AlMoO<sub>3</sub> [P2<sub>1</sub>/m], temperature: 300 | HSE | share of the heat-carrying phonons' scattering that is by four-phonon collisions at 300 K by the Boltzmann equation in HSE06 3.1 % | free path beyond which half of the heat is carried at 300 K by the Boltzmann equation in HSE06 52.1 nm
HgBeS2 [I-42d] | HSEsol (remark: without LO-TO splitting) | highest zone-center phonon 548 cm-1
CuAl3As2Se2 [P-4m2], temperature: 300, mass of: Cu, mass: 27.0 | Boltzmann equation in r2SCAN, with Cu's mass set to 27 | mean lattice thermal conductivity at 300 K by the Boltzmann equation in r2SCAN, with one element's mass changed 23.15 W/(m K) | lattice thermal conductivity in its best direction at 300 K by the Boltzmann equation in r2SCAN, with one element's mass changed 26.94 W/(m K) | lattice thermal conductivity in its worst direction at 300 K by the Boltzmann equation in r2SCAN, with one element's mass changed 15.57 W/(m K) | ratio of the best direction's lattice thermal conductivity to the worst's at 300 K by the Boltzmann equation in r2SCAN, with one element's mass changed 1.73 | mean lattice thermal conductivity with one isotope of each element at 300 K by the Boltzmann equation in r2SCAN, with one element's mass changed 23.82 W/(m K) | mean width of the phonons, as a share of their frequency, at 300 K by the Boltzmann equation in r2SCAN, with one element's mass changed 0.92 %
CaV<sub>2</sub>O<sub>5</sub> [Pmmn] | r2SCAN+U | formation energy -2.81 eV/atom
AgCuCdSiTe<sub>4</sub> [I-4], temperature: 600, bands: hse06, carriers: electrons, doping: 19 | AMSET without the carriers' screening of phonons (r2SCAN's bands fitted to HSE06's, with spin-orbit coupling) | rate at which polar phonons scatter electrons in the pure crystal at 600 K 34.1 per ps | Seebeck coefficient with 10¹⁹ electrons per cm³ at 600 K by AMSET -201 μV/K
CsTbSe4 [P4/nbm] | HSE (remark: 4f levels left out) | calculated least direct gap 1.96 eV
(10-13)-oriented Sc<sub>2</sub>Al surface [P6<sub>3</sub>/mmc] | r²SCAN | work function 3.45 eV
Sr<sub>2</sub>Rh<sub>12</sub>As<sub>7</sub> [P-6] | r2SCAN, from the optical spectrum | plasma energy of the free electrons 1.84 eV